First-principles data

| crystal | symmetry | method | remark | result | observed |
|---|---|---|---|---|---|
| wolframite-type iron(II) tungstate | - | r²SCAN+U+rVV10 | - | formation energy per atom -2.05 eV/atom | formation enthalpy -1155 kJ/mol (298 K) |
| Sc₂SiTe | R3̄m | hybrid DFT (HSE06) | without scattering by electrons; metallic, and in good metals electrons carry most of the heat; the lattice part leaves out scattering by electrons, so may be too high | charge-carrier thermal conductivity LσT at 300 K calculated with r²SCAN 34.00 W/mK; lattice thermal conductivity along the a axis at 300 K from the Boltzmann transport equation with HSE06 8.29 W/mK; lattice thermal conductivity along the b axis at 300 K from the Boltzmann transport equation with HSE06 8.29 W/mK; lattice part of the thermal conductivity parallel to c at 300 K (Boltzmann transport theory, HSE06 hybrid DFT) 8.17 W/mK; orientation-averaged phonon thermal conductivity at 300 K excluding phonon-isotope scattering (BTE with the HSE06 hybrid functional) 8.61 W/mK; highest principal lattice thermal conductivity at 300 K from the Peierls–Boltzmann equation with the HSE06 hybrid functional 8.29 W/mK | - |